R-stacked 2L-MoS2 halfway along the sliding coordinate connecting the AbA BcB and AbA CaC states, at -2% biaxial strain, sites lettered from the bottom, anions in capitals by rev-vdW-DF2 (remark: not checked against measurements; sensitive to the choice of valence shells) → E − E(AbA BcB) 14.89 meV per unit cell, vertical distance between the nearest atomic planes of adjacent layers 3.168 Å
gas-phase reaction RuCp(allyl)(CO) + H2 → RuCpH(CO) + propene by transition-state theory on CCSD(T)//PBE0-D3(BJ) (remark: not checked against measurements; oxidative addition wasn't searched) → log10 of the reaction frequency per molecule (s⁻¹) in 100 Pa of co-reactant at 200 °C -17.8, log10 of the reaction frequency per molecule (s⁻¹) in 100 Pa of co-reactant at 300 °C -13.9, log10 of the reaction frequency per molecule (s⁻¹) in 100 Pa of co-reactant at 400 °C -11.2